DFT results

At the r2SCAN+rVV10 level, BaAg3In3 (space group Pmmn) shows a formation energy from the elements of -0.3 eV/atom.
According to r2SCAN+rVV10, the (101) face of orthorhombic BaLa2O4 (space group No. 62) has a γ_surf of 1.1 J/m².